First-principles data

crystal & space group & system & method & theoretical direct band gap [eV] \\
\hline
ordered Mg0.375Cd0.25Zn0.375O & Cm & - & r²SCAN+rVV10 & 1.002 \\
LaSnTe3 & P-31m & - & MGGAC & 1.030 \\
Ca2UP2O10 & C2/m & - & PBEsol & 2.065 \\
ordered Hf0.75Zr0.25S1.75Se0.25 & P3m1 & - & TASK & 1.717 \\
CsGeSbCl6 & P312 & on the lattice of CsGeSbBr6 & DD-PBE0 & 4.835 \\
In2PAs & Pm & +1.5% biaxial strain in the (100) plane & HSE06 & 0.696 \\
ordered Cs0.5Na0.5Br & P4/nmm & -0.75% biaxial strain in the (001) plane & N12-SX & 5.173 \\
ordered In0.6Al0.2Ga0.2P0.4As0.6 & Pm & -0.8% uniaxial strain along [001] & r2SCAN & 0.716 \\
ordered Hf0.5Zr0.5SnS4 & P2/m & +6.75% shear strain between [100] and [010] & PBEsol0 & 2.178 \\
Sr3HgSb2O9 & P-3m1 & - & r2SCAN & 0.571 \\
C4H9AsO4S & Pc & - & HSE03 & 5.079 \\
BaSrSbCl & R3m & - & DSH & 2.295 \\